| Compound | Space group | Functional | Result |
|---|---|---|---|
| orthorhombic BaCuSn$_{4}$ | No. 63 | r²SCAN | ρλ figure of merit along the worst transport axis 18.5 ×10⁻¹⁶ Ω m² |
| monoclinic CaMgTi$_{2}$O$_{6}$ | No. 15 | r²SCAN | electron effective mass 16.00 m₀ |
| SrMg2Ga | P4/nmm | r²SCAN | ρλ figure of merit along the worst transport axis 72.1 ×10⁻¹⁶ Ω m² |
| Cu2HgSnTe4 | I-42m | r2SCAN+rVV10 | interband imaginary permittivity ε″ at 3 eV 12; interband imaginary permittivity ε″ at 5 eV 8.0 |
| FePt4ZnGa2 | P4/mmm | r²SCAN | ΔH$_{f}$ -0.53 eV atom⁻¹ |
| cubic PdCuAuIn | No. 216 | r²SCAN | interband imaginary permittivity ε″ at 0.5 eV 15; interband imaginary permittivity ε″ at 0.75 eV 3.7; interband imaginary permittivity ε″ at 1 eV 1.6; interband imaginary permittivity ε″ at 1.25 eV 0.89; interband imaginary permittivity ε″ at 1.5 eV 0.55; interband imaginary permittivity ε″ at 2 eV 1.8 |
| hexagonal CaYMg$_{14}$ | No. 187 | r²SCAN | Bader volume averaged over Ca sites 16.4 Å^3; Bader volume averaged over Y sites 24.0 Å^3; Bader volume averaged over Mg sites 23.5 Å^3 |
| trigonal PbBiPuO$_{6}$ | No. 163 | r²SCAN | energy offset ΔE to the next same-spin valence band 0.00 eV |
| orthorhombic Ni$_{13}$Cu$_{3}$ | No. 38 | r²SCAN | net magnetization 0.55 μB/atom |
| AgIn2SbO6 | R3 | r²SCAN | r2SCAN band gap before spin-orbit correction 0.43 eV |
| monoclinic Na$_{2}$ThUN$_{4}$ | No. 10 | r²SCAN | effective mass of holes at 15° to the c-axis 0.53 m₀; hole effective mass along [010] 2.0 m₀; hole effective mass at 15° from the normal to the bc plane 6.4 m₀ |
| orthorhombic MgAl | No. 63 | r²SCAN | NN Al–Al separation 2.73 Å; shortest Mg–Al distance 2.91 Å |